Computed values

r2SCAN run on Pt8Cu2Ga in C2/m, #12 finished: calculated band gap with spin-orbit coupling = 0.00 eV
r2SCAN run on YbPd(CO3)2 in P-1, #2 finished: calculated band gap with spin-orbit coupling = 0.00 eV
r2SCAN run on Ni2Pt5Cu2 in C2/m, #12 finished: calculated band gap with spin-orbit coupling = 0.00 eV
r2SCAN run on UCo4B in P6/mmm, #191 finished: calculated band gap with spin-orbit coupling = 0.00 eV
r2SCAN run on CaAuIn in P-6m2, #187 finished: calculated band gap with spin-orbit coupling = 0.00 eV
HSE06 run on Au9Ga2Bi in P6/mmm, #191 finished: calculated band gap with spin-orbit coupling = 0.00 eV
r2SCAN+rVV10 run on Sn4PTe2Se in P2/m, #10 finished: calculated band gap with spin-orbit coupling = 0.00 eV
r2SCAN+rVV10 run on Au2P2S6 in C2/m finished: calculated band gap with spin-orbit coupling = 0.00 eV
r2SCAN+rVV10 run on AgSnSe in P2_1/c, #14 finished: calculated band gap with spin-orbit coupling = 0.00 eV
r2SCAN run on Hf3N2 in R-3c, #167 finished: calculated band gap with spin-orbit coupling = 0.00 eV
HSE06 run on KNaBi2Ti4O12 in Amm2 finished: calculated band gap with spin-orbit coupling = 3.72 eV
r2SCAN run on YbNi2As2 in I4/mmm, #139 finished: calculated band gap with spin-orbit coupling = 0.00 eV
r2SCAN run on CaTiVIr2 in I-4m2 finished: calculated band gap with spin-orbit coupling = 0.00 eV
HSE06 run on La2ScPd4Sb3 in P-4m2 finished: calculated band gap with spin-orbit coupling = 0.00 eV
r2SCAN run on Rb2Cu3HgF12 in C2/m, #12 finished: calculated band gap with spin-orbit coupling = 0.00 eV
r2SCAN+rVV10 run on Sr5LaTe6 in C2/m finished: calculated band gap with spin-orbit coupling = 0.00 eV